Simulation summary

crystal & symmetry & functional & result \\
\hline
Ca2AuGa & P21/m & r²SCAN & V/N 25.9 A^3/atom \\
triclinic C3H11MnNO8P2 & No. 2 & r²SCAN+U+rVV10 shifted to the HSE06 gap & E_onset (direct absorption, α = 1/μm) 6.50 eV; calculated excess of the optical onset over the energy gap 0.97 eV; E_onset (direct absorption, α = 10/μm) 8.01 eV; direct absorption coefficient at 589 nm 0.00 per μm; ideal solar cell efficiency η (thickness L = 0.5 μm, direct absorption) 0.0 % \\
rhombohedral K3Cu(CN)4 & No. 161 & r²SCAN & E_form -0.33 eV/atom \\
monoclinic Rb3K2NpO6 & No. 12 & r²SCAN & ΔE_hull 0.0 meV per atom; cohesive energy (E_coh) 4.30 eV/atom; density ρ 4.82 g/cc; energy of formation including the spin-orbit interaction -2.224 eV/atom \\